Compound	Space group	Method	m$_{h}$* (9° from c*) [mₑ]	m* of holes at 9° from the a-axis [mₑ]
SrAs$_{2}$O$_{6}$	C2/c, No. 15	r2SCAN	0.88	4.1